{"formula": "HfPt₂Se₅Te", "sg": "P3m1", "case": "-0.8% biaxial strain in the (0001) plane", "xc": "DFT (LDA)", "remark": "doubtful: the gap is so narrow that the bands may be crossed or inverted", "calculated E_g [eV]": 0.02}
{"formula": "HfThCl₈", "sg": "I4̄m2", "case": "+1.5% biaxial strain in the (110) plane", "xc": "DFT-PBEsol", "cell volume per atom [Å3/atom]": 24.8}
{"formula": "Si5C3", "sg": "R3m", "case": "+1% uniaxial strain along [0001]", "xc": "MACE-MPA-0 (machine-learned potential)", "energy relative to the unstrained structure [meV atom⁻¹]": 0.659, "axial stress under uniaxial loading (tensile positive) [GPa]": 1.678}
{"formula": "HfTiNbN₃", "sg": "I4mm", "xc": "DFT (LDA)", "electronic DOS in a window of about ±0.2 eV centered on the Fermi energy [states/eV per atom]": 0.362}
{"formula": "MgBe3S2Te2", "sg": "R3m", "xc": "hybrid DFT (HSE06)", "formation energy per atom [eV per atom]": -0.72}
{"formula": "Mg2GeSn", "sg": "I4/mmm", "xc": "PET-MAD-S 1.6 (machine-learned potential)", "min. optical phonon freq. at Γ (imag. as negative) [cm⁻¹]": 49.40}
{"formula": "LaBiO₂Se", "sg": "P2₁/m", "case": "+1.5% uniaxial strain along [001]", "xc": "hybrid DFT (HSE06)", "calculated lowest direct bandgap [eV]": 3.375}
{"formula": "AcGaF₆", "sg": "R3̄m", "case": "at 8 GPa", "xc": "r2SCAN50", "calculated lowest direct bandgap [eV]": 13.24}